Simulation summary

According to DFT-PBEsol, the (100) Ca<sub>2</sub>Au<sub>2</sub>Zn surface (space group P4/mbm) (thickness t = 11.0 Å) has a γ<sub>surf</sub> of 0.82 J/m^2. At the DFT-PBEsol level, the (001) surface of Hf2CrN3 (space group Immm) (4.6 Å film) shows a largest atomic spin magnetic moment of 2.295 μB. According to r²SCAN+D3(BJ), zirconium on the barium site in Ba<sub>2</sub>BiTaO<sub>6</sub> (space group R-3) (site fraction 1/6) has a substitution energy E<sub>sub</sub> of 1.73 eV. At the DFT-r2SCAN level, the (0001) Mg<sub>4</sub>Au<sub>2</sub>Sn surface (space group R-3m) (thickness t = 7.7 Å) shows a γ<sub>surf</sub> of 0.80 J/m^2. According to DFT-HSE06, a neutral boron-site vacancy in Fe<sub>4</sub>Co<sub>3</sub>NiB<sub>4</sub> (space group Amm2) (simulation box of 36 atoms) (remark: doubtful: the cells may be in different spin or electronic states, so their differences needn't come from the stated change) has a DOS within ~0.4 eV of E<sub>F</sub> of 0.255 states/eV per atom, a spin polarisation near the Fermi level of -19.60 %, a M<sub>tot</sub> per cell of 48.18 μB and a largest atomic spin magnetic moment of 3.040 μB. At the mBJ level, gold on the magnesium site in ordered Mg<sub>0.5</sub>Cd<sub>0.5</sub>S (space group P-4m2) (site fraction 1/8) shows a M<sub>tot</sub> per cell of 1 μB and a largest atomic spin magnetic moment of 0.337 μB. According to optB88-vdW, a neutral molybdenum-site vacancy (site 3 of 3) in a sheet of NbMo<sub>3</sub>S<sub>8</sub> (simulation box of 36 atoms) has a DOS within ~0.4 eV of E<sub>F</sub> of 0.397 states/eV per atom. According to SG4, Ti<sub>4</sub>Au<sub>4</sub>Al<sub>3</sub>In (space group Imm2) has an energy of mixing ΔE<sub>mix</sub> (reference states: TiAuAl and TiAuIn, both in space group P63/mmc) of 7.333 meV atom⁻¹. According to DFT-PBEsol, indium on the mercury site in HgGaAlS<sub>3</sub>Se (space group P1) (site fraction 1/5) has a theoretical largest E<sub>g</sub> near the Fermi energy of 1.435 eV and a theoretical E<sub>gap</sub> (HOMO-LUMO) of 0.000 eV. At the SCAN level, the (001) PbTe<sub>2</sub> surface (space group Pnnm) (thickness t = 4.7 Å) shows an ionisation energy of 4.83 eV. At the DFT-PBEsol level, IrCo<sub>2</sub> (space group P-6m2) (remark: not the ground state) shows a K<sub>0</sub> of 261 GPa. According to DFT-r2SCAN, rhombohedral CaHgI2 (space group R-3m) (remark: doubtful: it relaxed to a cell whose proportions differ from the given one's by over 8%) has a formation enthalpy of -1.45 eV/atom. At the DFT-HSE06 level, the (100) BeTl<sub>2</sub>SiTe<sub>4</sub> surface (space group I-42m) (thickness t = 4.2 Å) shows a theoretical electronic band gap of 0.97 eV. At the DFT-HSE06 level, a neutral S vacancy (site 2 of 8) in a sheet of TiMo4S8Se2 (30-atom cell, from the pure elements) (remark: doubtful: it includes the strain energy of another functional's geometry) shows an E<sub>f</sub> of 2.88 eV. At the HSE06+D3 level, a sheet of InRhBr<sub>6</sub> (space group C2) (2 layers thick) shows a CBM depth below vacuum of 4.35 eV. At the DFT-r2SCAN level, BaNiAuP (space group P4/nmm) shows a DOS within ~0.2 eV of E<sub>F</sub> of 0.636 states/eV per atom.